Computed values

Calculations on vanadium(III) sulfate in C2/c with r2SCAN+U yield an rms vibrational amplitude of vanadium along a single axis at T = 0 K of 0.039 Å, an rms vibrational amplitude of sulfur along a single axis at T = 0 K of 0.040 Å and an rms vibrational amplitude of oxygen along a single axis at T = 0 K of 0.061 Å.
Calculations on diyttrium carbide electride in R-3m with r2SCAN+rVV10 yield an rms vibrational amplitude of yttrium along a single axis at T = 0 K of 0.038 Å and an rms vibrational amplitude of carbon along a single axis at T = 0 K of 0.062 Å.
With DFT-r2SCAN, we obtain for Sc4SeS5 in C2/m an rms vibrational amplitude of scandium along a single axis at T = 0 K of 0.048 Å, an rms vibrational amplitude of selenium along a single axis at T = 0 K of 0.040 Å and an rms vibrational amplitude of sulfur along a single axis at T = 0 K of 0.053 Å.
With r2SCAN+rVV10, we obtain for PdHg2Tl2Cl8 in C2/m an rms vibrational amplitude of thallium along a single axis at T = 0 K of 0.048 Å, an rms vibrational amplitude of mercury along a single axis at T = 0 K of 0.047 Å, an rms vibrational amplitude of palladium along a single axis at T = 0 K of 0.042 Å and an rms vibrational amplitude of chlorine along a single axis at T = 0 K of 0.066 Å.
With DFT-r2SCAN, we obtain for Ga12CrDy4 in Im-3m an rms vibrational amplitude of dysprosium along a single axis at T = 0 K of 0.034 Å, an rms vibrational amplitude of chromium along a single axis at T = 0 K of 0.045 Å and an rms vibrational amplitude of gallium along a single axis at T = 0 K of 0.045 Å.
Calculations on AlLiNa2F6 in P21/c with DFT-r2SCAN yield an rms vibrational amplitude of sodium along a single axis at T = 0 K of 0.068 Å, an rms vibrational amplitude of lithium along a single axis at T = 0 K of 0.087 Å, an rms vibrational amplitude of aluminum along a single axis at T = 0 K of 0.045 Å and an rms vibrational amplitude of fluorine along a single axis at T = 0 K of 0.063 Å.
With DFT-r2SCAN, we obtain for Zn2BaO3 in Immm an rms vibrational amplitude of barium along a single axis at T = 0 K of 0.037 Å, an rms vibrational amplitude of zinc along a single axis at T = 0 K of 0.041 Å and an rms vibrational amplitude of oxygen along a single axis at T = 0 K of 0.060 Å.
With r2SCAN+rVV10, we obtain for Ba2MnS3 in Pnma an rms vibrational amplitude of barium along a single axis at T = 0 K of 0.039 Å, an rms vibrational amplitude of manganese along a single axis at T = 0 K of 0.047 Å and an rms vibrational amplitude of sulfur along a single axis at T = 0 K of 0.054 Å.
With r2SCAN+U, we obtain for MgCrVP2O8F2 in P-1 an rms vibrational amplitude of magnesium along a single axis at T = 0 K of 0.052 Å, an rms vibrational amplitude of chromium along a single axis at T = 0 K of 0.037 Å, an rms vibrational amplitude of vanadium along a single axis at T = 0 K of 0.038 Å, an rms vibrational amplitude of phosphorus along a single axis at T = 0 K of 0.039 Å, an rms vibrational amplitude of oxygen along a single axis at T = 0 K of 0.058 Å and an rms vibrational amplitude of fluorine along a single axis at T = 0 K of 0.057 Å.
With DFT-r2SCAN, we obtain for La5Nb2O12 in C2/m an rms vibrational amplitude of lanthanum along a single axis at T = 0 K of 0.032 Å, an rms vibrational amplitude of niobium along a single axis at T = 0 K of 0.033 Å and an rms vibrational amplitude of oxygen along a single axis at T = 0 K of 0.058 Å.
With r2SCAN+U, we obtain for Ni2ScSbO6 in R3 an rms vibrational amplitude of nickel along a single axis at T = 0 K of 0.038 Å, an rms vibrational amplitude of scandium along a single axis at T = 0 K of 0.040 Å, an rms vibrational amplitude of antimony along a single axis at T = 0 K of 0.028 Å and an rms vibrational amplitude of oxygen along a single axis at T = 0 K of 0.052 Å.
With DFT-r2SCAN, we obtain for dicalcium cuprate in Immm an rms vibrational amplitude of calcium along a single axis at T = 0 K of 0.046 Å, an rms vibrational amplitude of copper along a single axis at T = 0 K of 0.038 Å and an rms vibrational amplitude of oxygen along a single axis at T = 0 K of 0.058 Å.
Calculations on AgYOTe in P4/nmm with DFT-r2SCAN yield an rms vibrational amplitude of silver along a single axis at T = 0 K of 0.048 Å, an rms vibrational amplitude of yttrium along a single axis at T = 0 K of 0.038 Å, an rms vibrational amplitude of oxygen along a single axis at T = 0 K of 0.055 Å and an rms vibrational amplitude of tellurium along a single axis at T = 0 K of 0.040 Å.
Calculations on FeCo5S8 in F-43m with DFT-r2SCAN yield an rms vibrational amplitude of cobalt along a single axis at T = 0 K of 0.038 Å, an rms vibrational amplitude of iron along a single axis at T = 0 K of 0.043 Å and an rms vibrational amplitude of sulfur along a single axis at T = 0 K of 0.045 Å.
With DFT-r2SCAN, we obtain for lithium scandate in I41/amd an rms vibrational amplitude of lithium along a single axis at T = 0 K of 0.097 Å, an rms vibrational amplitude of scandium along a single axis at T = 0 K of 0.039 Å and an rms vibrational amplitude of oxygen along a single axis at T = 0 K of 0.055 Å.
With r2SCAN+rVV10, we obtain for In2Ca2S5 in P-3m1 an rms vibrational amplitude of calcium along a single axis at T = 0 K of 0.052 Å, an rms vibrational amplitude of indium along a single axis at T = 0 K of 0.042 Å and an rms vibrational amplitude of sulfur along a single axis at T = 0 K of 0.054 Å.